Formula & Space group & Method & N(E) within ~0.2 eV of E$_F$ [states/eV per atom] \\
\hline
ordered LaHg$_3$Si$_{0.5}$Ge$_{0.5}$ & Amm2 & r²SCAN & 0.300 \\